Calculated properties

Calculations on InMo$_{4}$Se$_{8}$ [No. 216] (+3% [110] uniaxial strain) with PBEsol (remark: doubtful: the cells may differ in a second way, such as a distortion that only some of them made, so their differences needn't come from the stated change) yield a largest local magnetic moment (spin contribution) of 0.192 μ_B, an E$_{strain}$ of 1.198 meV/atom and a uniaxial stress (tension positive) of 2.377 GPa.